When HCO adsorbed on Ru(0001) precovered with 3.1 Me-amd per nm² (1.59 nm² cell, Me-amd: N,N'-dimethylacetamidinate) is calculated with RPBE//rev-vdW-DF2 (remark: the same calculation in rev-vdW-DF2 missed its lab check on clean surfaces; an adsorbed state may be short-lived; the clean surface's cell may differ in width), the ΔE<sub>ads</sub> relative to the clean surface (positive = weaker adsorption) is 0.82 eV.
When SiH<sub>3</sub>SiH<sub>2</sub> on Cp-precovered Mo(110) (2.3 Cp/nm²) (surface cell area 1.75 nm²) is calculated with RPBE//rev-vdW-DF2 (remark: the same calculation in rev-vdW-DF2 missed its lab check on clean surfaces; an adsorbate has partly split; an adsorbed state may be short-lived; the clean surface's cell may differ in width), the ΔE<sub>ads</sub> relative to the clean surface (positive = weaker adsorption) is -0.50 eV.